Computed values

LC-ωPBE-D3(BJ)/SMD//B3LYP-D4 run on rupture of the silicon–oxygen bond of the low-k organosilicate model compound Si(OSiH3)2(CH3)-OSiH3 by H3PO4 in an aqueous medium, 3 further explicit waters, etchant at 1 mol/L, associative path (remark: this method missed its lab check; the change with temperature is unreliable) finished: log10(k_Eyring/s⁻¹) per bond at 80 °C with 1 mol/L etchant = -1.8, log10(k_Eyring/s⁻¹) per bond at 160 °C with 1 mol/L etchant = -1.2
DFT (r2SCAN) run on alpha-quartz SiO2 [P3221], interstitial Si, net spin 1 μB at charge +3 and 0 μB at charge +2 (remark: one charge is never the lowest (negative U); an unsure charge correction; this method missed its lab check) finished: trap level E_t − E_v (+3/+2) = 0.83 eV, trap depth E_c − E_t (+3/+2) = 5.78 eV
DFT (r2SCAN) run on indium phosphide [F-43m, No. 216], in tension along [100], other stresses relaxed finished: true tensile stress at 30% strain = 19.9 GPa, true tensile stress at 32.5% strain = 20.4 GPa, true tensile stress at 35% strain = 20.6 GPa, true tensile stress at 37.5% strain = 20.2 GPa, true tensile stress at 40% strain = 19.3 GPa
HISS run on interstitial H in amorphous In-Ga-Zn-O with an In:Ga:Zn atomic ratio of 5:1:6, 162-atom sample no. 4, Fermi level at the conduction band minimum, against ½H2 (remark: a learned potential made the glass; the activation energy is too high, to judge by measurements) finished: combined formation (lowest) and long-range migration energy, E_f + E_b, in the +1 charge state = 0.47 eV
B3LYP-D4/C-PCM run on Ga-Sb hydrolysis step in acidic wet etching of GaSb (modeled by the Ga(OH)2(H2O)-SbH2 cluster) with aqueous H3O⁺, 3 further explicit waters, etchant at 1 mol/L, hydrolysis (remark: this method missed its lab check; the metal has fewer neighbors than in many solids, so may react far more easily than its film; the metal may hold too few waters; ωB97M-V's barriers on metals are below measured ones) finished: Gibbs free energy increase at 25 °C between the two points that define the ωB97M-V barrier = 97.6 kJ mol⁻¹
LAK + Boltzmann transport with a constant relaxation time run on Zr5GaSn3 [P63/mcm, No. 193], r2SCAN structure (remark: the same calculation in r2SCAN missed its lab check on Hall coefficients for a constant mean free path; the mean Hall coefficient's sign depends on the scattering that is assumed; may not be converged; so anisotropic that a polycrystal's value can lie far from the mean) finished: weak-field ordinary Hall coefficient at 295 K with the magnetic field along the a axis = 0.074 ×10⁻¹⁰ m³/C, normal Hall coefficient at 295 K in a weak magnetic field parallel to c (negative for n-type conduction) = 2.61 ×10⁻¹⁰ m³/C, directional mean of the ordinary Hall coefficient for ω_cτ ≪ 1 at 295 K (R_H < 0 for electrons) = 0.920 ×10⁻¹⁰ m³/C
DFT-PBEsol run on Li2PtGa [F-43m], r2SCAN structure finished: v_F (Fermi-surface average) = 9.54 ×10⁵ m/s
DFT (r2SCAN) run on bcc-Mo bicrystal, asymmetric Σ23 (5 -14 3)/(-5 -13 6), 40.5°, with O interstitial at the boundary, site ranked 1 of 86 from the most stable by a learned potential, 0.66 solute atoms per nm² (remark: not checked against measurements) finished: E_seg relative to the most stable site in bulk Mo (negative if bound) = -2.51 eV
r²SCAN+rVV10 run on pristine (010) facet of Pnma NiSi (smallest lattice constant b), C atom (in C5H5; bonded to H and 2 C, and to Ni of the surface; one of 4 alike) of reacted MgCp2 (split into C5H5Mg (on Ni) and C5H5 (on Ni and Si)), coverage 0.89 per nm² (remark: the thin slab distorts; the surface is metastable, as it has a lower form; other products may be lower) finished: carbon–hydrogen bond length = 1.08 Å, length of the shortest carbon–carbon bond = 1.40 Å, longest C-C bond distance = 1.46 Å, adsorbate–surface C–Ni bond length = 2.21 Å, vertical offset Δz from the highest non-H atom of the pre-adsorption surface = 2.3 Å
r²SCAN + T-matrix and Boltzmann transport run on indium gallium zinc oxide [R3m, No. 160], F_{i} center, ordered model, charge -1, no free-carrier scattering, 1e20 defects/cm³, averaged over directions (remark: this method missed its lab check on dopants that give free carriers; the defect's scattering is probably a little low; the real, disordered material conducts heat much less well) finished: 200 K lattice thermal conductivity = 33.8 W/(m K), 400 K lattice thermal conductivity = 15.2 W/(m K), 600 K lattice thermal conductivity = 9.95 W/(m K)
PBEsol on rescaled r²SCAN geometries run on Ru2Al3 [I4/mmm, No. 139], nitrogen trapped by the ruthenium vacancy, N next to 5 Al (remark: not checked against measurements) finished: ZPE-uncorrected E_bind(N_i–vacancy) with attraction taken as positive = 1.02 eV, trapping energy of interstitial nitrogen at the vacancy (positive if trapping is favourable, including r2SCAN zero-point energy) = 1.03 eV
HSE06 on r²SCAN geometries run on amorphous indium gallium zinc oxide with an atomic ratio of In:Ga:Zn = 4:2:3, O atom (bonded to 1 In, 1 Ga and 1 Zn at 1.83 to 2.10 Å) (the higher in coupling of 2 such), defect-free, quenched sample 6 (remark: such values missed their lab check; a learned potential made the glass) finished: nuclear quadrupole coupling constant C_Q of ¹⁷O = 5.39 MHz
rev-vdW-DF2//r²SCAN+rVV10 run on amorphous HfO2 with 6.7 OH per nm², reaction O-H* + HfCpCl3 → O-HfCl3* + CpH (HfCpCl3 = trichloro(cyclopentadienyl)hafnium) at a full inhibitor layer of (dimethylamino)trimethylsilane (bound by SiMe3(NMe2) + H* → SiC3H9* + C2H7N; 2.5 per nm²), less one molecule per cell,, 1.19 nm² cell (remark: not checked against measurements; one patch of a glass that a learned potential made) finished: transition-state level, with the zero of energy at the separated reactants = 0.06 eV, activation energy from the adsorbed state = 1.01 eV, change in transition-state energy on inhibition, inhibited minus uninhibited, most favourable site on each surface = 0.97 eV, ΔE_rxn (separated reactants → adsorbed products) = -0.34 eV, ΔE_r for non-interacting reactants going to non-interacting products = -0.38 eV
RPBE run on fully strained (unrelaxed in-plane) epitaxial Al layer on Os(0001) (remark: the same calculation in r2SCAN+rVV10 missed its lab check on wetting) finished: per-atom energy of deposited monolayer 1 relative to the unstrained bulk metal (negative if the film wets the substrate) = -0.86 eV, energy change per atom on transferring metal from its unstrained bulk to monolayer 2 = -0.23 eV, energy change per atom on transferring metal from its unstrained bulk to monolayer 3 = 0.15 eV, Δγ = (E_ML/sub − E_sub − N E_bulk)/A = -2.08 J/m^2, adsorption energy per atom of the first monolayer, free-atom reference (positive = exothermic) = 4.02 eV, subsurface burial energy of the first monolayer, per atom (negative if burial is favored) = 0.23 eV
rev-vdW-DF2//r²SCAN+rVV10 run on non-crystalline Al2O3 with 7.2 surface OH groups per square nanometer, reaction OctSH → C8H17S* + H* (by S-H scission; OctSH = 1-octanethiol), 2.22 nm² cell (remark: not checked against measurements; one patch of a glass that a learned potential made; the slab has a lower form) finished: ΔE_rxn (separated reactants → adsorbed products) = -0.60 eV
rev-vdW-DF2 run on O adatom on Rh(111) precovered with 11.9 O atoms per nm², 1.01 nm² cell (remark: this method missed its lab check on clean surfaces) finished: formation energy with H2O(g) and H2(g) as reference states = 1.53 eV, adsorption energy penalty vs. the clean surface (positive = weaker binding) = 1.32 eV